Crystal & Symmetry & Theory & Mass density [g/cm³] & Decomposition energy ΔEd (compound minus competing phases) [meV per atom] & Cohesive energy [eV atom⁻¹] & Density of states at the Fermi level [per eV per atom] \\
\hline
LiZn7Mo8O32 & C2 & DFT (r2SCAN) & 5.54 & 27 & 5.04 & 0.27 \\